Calculated properties

Na2HPO4 (P2_1), under uniaxial strain of +1% in the [010] direction by r²SCAN -> volume 11 Å³/atom